DFT results

* BiScO3 [C2/c]: r2SCAN+rVV10 mass density 7.40 g/cm³, energy relative to competing phases 18 meV per atom, cohesive energy 5.65 eV atom⁻¹
* Bi24Sb2O41 [P222, No. 16]: r2SCAN meta-GGA low-frequency dielectric constant 51.5
* ZnAl2GeN4 [I-42m, No. 121]: a model fitted to full electron-phonon transport (PBEsol, on bands fitted to HSE06's) peak directionally averaged thermoelectric power factor for holes, predicted by a model fit to full matrix elements 30 μW/(cm K²), maximum n-type power factor (direction-averaged, from a model fitted to full matrix elements) 17 μW/(cm K²)
* brownmillerite Sr2In2O5: DFT (PBEsol) incompressibility 107 GPa